Formula, Functional, Remark, "Log10 of an upper bound on the reaction probability per collision (100 °C, high-pressure limit)", "Log10 of an upper bound on the reaction probability per collision (200 °C, high-pressure limit)", "Log10 of an upper bound on the reaction probability per collision (300 °C, high-pressure limit)", "Log10 of an upper bound on the reaction probability per collision (400 °C, high-pressure limit)"
the gas-phase ligand exchange Al(CH3)2Cl + Zn(C2H5)2 → Al(C2H5)(CH3)Cl + Zn(C2H5)(CH3), collision-limit rate theory on ωB97M-V//ωB97X-D3(BJ), "not checked against measurements; no saddle was found, and the real rate may be far lower", -0.1, -0.1, -0.1, -0.1
exchange reaction ScBr3(g) + Zn(C2H5)2(g) → Sc(C2H5)Br2(g) + Zn(C2H5)Br(g), collision-limit rate theory on ωB97M-V//ωB97X-D3(BJ), "not checked against measurements; no saddle was found, and the real rate may be far lower", -1.5, -1.1, -0.8, -0.7
protonolysis reaction AlF3 + CH3CH(CH3)OH → Al(CH3CH(CH3)O)F2 + HF in the gas phase, collision-limit rate theory on ωB97M-V//ωB97X-D3(BJ), "this method missed its lab check on rates; no saddle was found, and the real rate may be far lower; the pair may be trapped as a complex", -6.3, -5.2, -4.6, -4.1